Q: What does RPBE//rev-vdW-DF2 give for the loss of one I atom from adsorbed CH$_3$CH$_2$I to the Rh(111) surface, leaving C$_2$H$_5$* and I*, at a CO precoverage of 9.9 per nm² (1.01 nm² cell) (remark: any barrier to entering the layer is left out)?
A: The TS energy vs. gas-phase reactant is 2.10 eV.

Q: What does optB88-vdW//rev-vdW-DF2 give for the reaction MoH2Cp2* → MoH2(cyclo[CCHCHCHCH])(Cp)* + H* on Mo(321) precovered with 10.8 NH per nm² (1.67 nm² cell) (remark: the same calculation in rev-vdW-DF2 missed its lab check on clean surfaces' barriers)?
A: The TS energy vs. gas-phase reactant is 0.71 eV.

Q: What does RPBE//rev-vdW-DF2 give for the reaction Ir(CH2CHCHCH2)(Cp)* → Ir(CH2CHCHCH2)* + (Cp)* on Ir(111) precovered with 1.9 (Cp) per nm² (1.61 nm² cell) (remark: the layer has a lower arrangement that the search missed; any barrier to entering the layer is left out; DFT didn't follow the whole path)?
A: The TS energy vs. gas-phase reactant is 2.19 eV.